Calculated properties

compound & symmetry & method & result \\
\hline
BaCuZn₂ & R3m & DFT (r2SCAN) & C_abs/V of a small sphere in water (400–700 nm) 33 μm²/μm³; C_abs/V of a small sphere in water (700–1350 nm) 5.7 μm²/μm³ \\
fingerite (Cu₁₁V₆O₂₆) & - & r2SCAN shifted to the HSE06 gap & n (λ = 589 nm, E at 32° to b) 2.30; principal index of refraction at λ = 589 nm with vibration direction 55° from c 2.39; principal index of refraction at λ = 589 nm with vibration direction 37° from c 2.45 \\
Rb₃CdNi₂F₉ & P3̄m1 & r2SCAN+U shifted to the HSE06 gap & n_⊥c (λ = 589 nm) 1.55; refractive index along the c axis at 589 nm 1.56 \\
Y2Sc4Se9 & P-3c1 & hybrid DFT (HSE06) & calculated smallest valence-to-conduction band separation at the same k-point 2.39 eV; calculated electronic band gap E_g with SOC included 2.15 eV; calculated direct band gap with SOC 2.27 eV \\